HgPtTe2Cl2 (P-3m1) was studied in r²SCAN+rVV10, where its total magnetic moment per atom equals 0.00 μ_B/atom.
Within r2SCAN, KSbO(OH)4 (P4/m) is found to have a total magnetic moment per atom of 0.00 μ_B/atom.
Within r2SCAN, Li3SnSb3Te6Se (R3) is found to have a total magnetic moment per atom of 0.00 μ_B/atom.
CoAl3O6 (R3) was studied in r²SCAN+U, where its total magnetic moment per atom equals 0.00 μ_B/atom.
Mg5ZrTa2N8 (Cm) was studied in r2SCAN, where its total magnetic moment per atom equals 0.00 μ_B/atom.
BO (Immm) was studied in r2SCAN, where its total magnetic moment per atom equals 0.00 μ_B/atom.
Mg2GaO2(BO3) (C2/c) was studied in r2SCAN, where its total magnetic moment per atom equals 0.00 μ_B/atom.
Ca3SnO2 (P63/mmc) was studied in r2SCAN, where its total magnetic moment per atom equals 0.00 μ_B/atom.
Within r²SCAN+rVV10, GaAl(H2S)BrCl5·H2O (P1) is found to have a total magnetic moment per atom of 0.00 μ_B/atom.
Within r²SCAN+rVV10, SrI2·6H2O (P321) is found to have a total magnetic moment per atom of 0.00 μ_B/atom.
SrAl2O4 (C2) was studied in r2SCAN, where its total magnetic moment per atom equals 0.00 μ_B/atom.
Cs4Te3S3 (P21/m) was studied in r²SCAN+rVV10, where its total magnetic moment per atom equals 0.00 μ_B/atom.
ThIrPd2 (P4/mmm) was studied in PBEsol, where its total magnetic moment per atom equals 0.00 μ_B/atom.
Rh2WO6 (Pbcn) was studied in r²SCAN+U, where its total magnetic moment per atom equals 0.00 μ_B/atom.
Sc2TeSe (R3m) was studied in r2SCAN, where its total magnetic moment per atom equals 0.00 μ_B/atom.
Within HSE06, Bi14O20(SO4) (Cm) is found to have a total magnetic moment per atom of 0.00 μ_B/atom.